{"formula": "Rh3Ir5", "sg": "I-4m2", "xc": "hybrid DFT (HSE06)", "remark": "doubtful: it includes the strain energy of another functional's geometry", "formation energy per atom [eV/atom]": -0.03}
{"formula": "hexagonal MoAu5", "sg": "P-62m", "xc": "MS-B86bl", "N(E) within ~0.2 eV of EF [states/eV per atom]": 0.324, "spin polarisation near the Fermi level [%]": -11.76, "largest local spin magnetic moment μ_spin [μ_B]": 0.851}
{"formula": "monoclinic YNaPb2S4", "sg": "P2/m", "xc": "DFT (r2SCAN)", "formation energy per atom [eV/atom]": -1.36}
{"formula": "Cs2LiCoC6N6", "sg": "Fm-3m", "xc": "WC", "hole effective mass mh* harmonically averaged over directions [m0]": 4.208}
{"formula": "Ge2Si3", "sg": "Imma", "xc": "AM05", "calculated minimum vertical band gap [eV]": 0.387}
{"formula": "hexagonal CeSF", "sg": "P63/mmc", "xc": "DFT (PBEsol)", "remark": "doubtful", "N(E) within ~0.2 eV of EF [states/eV per atom]": 2.878}
{"formula": "tetragonal LuGa2Al2", "sg": "I4/mmm", "case": "-1% biaxial strain in the (001) plane", "xc": "CHGNet 0.3.0 (machine-learned potential)", "cell volume per atom [A^3/atom]": 18.7}
{"formula": "orthorhombic IrCo5Al6", "sg": "Cmmm", "xc": "WC", "N(E) within ~0.4 eV of EF [states/eV per atom]": 0.449}